According to PET-OMAD-S (machine-learned potential), K4ZnPAs (R3m) has a bulk modulus of 17 GPa. At the SevenNet-l3i5 (machine-learned potential) level, GeSb2S4 (R-3m) shows a bulk modulus of 27 GPa. According to PET-OMat-S (machine-learned potential), trigonal FePt₂Ni (P3m1) has a bulk modulus of 207 GPa. According to GGA-PBEsol, cubic Pd₃Hg (Pm-3m) has a bulk modulus of 175 GPa. According to PET-OMAD-S (machine-learned potential), CuAu-I Ga₀.₅Al₀.₅As has a bulk modulus of 65 GPa. According to r2SCAN+D3(BJ), rhombohedral yttrium indium oxide (R32) has a bulk modulus of 164 GPa. According to PET-OMAD-S (machine-learned potential), monoclinic Hf₃Zr₂C₂N₃ (Cm) has a bulk modulus of 237 GPa. According to PET-OMat-S (machine-learned potential), Y2Sc3InSb6 (Cm) has a bulk modulus of 56 GPa. According to GGA-PBE, orthorhombic ordered In₀.₅Al₀.₅Sb₀.₅As₀.₅ (Pmm2) has a bulk modulus of 48 GPa. At the PET-OMat-S (machine-learned potential) level, rhombohedral ZnFeC₂O₆ (R-3) shows a bulk modulus of 108 GPa. According to PET-MAD-S 1.6 (machine-learned potential), rhombohedral Al₄C₂Si (R3m) has a bulk modulus of 103 GPa. According to GGA-PBEsol, trigonal YAlN₂ (P3m1) has a bulk modulus of 138 GPa. At the GFN1-xTB (tight binding) level, rhombohedral Pb₆ZnSe₇ (R-3m) shows a bulk modulus of 71 GPa. At the PET-OMAD-S (machine-learned potential) level, trigonal B₃PAsSb (P3m1) shows a bulk modulus of 131 GPa. At the GGA-PBE level, tetragonal In₂AlN₃ (I-4m2) shows a bulk modulus of 143 GPa. According to GGA-PBEsol, fluorite-type lutetium dihydride has a bulk modulus of 98 GPa.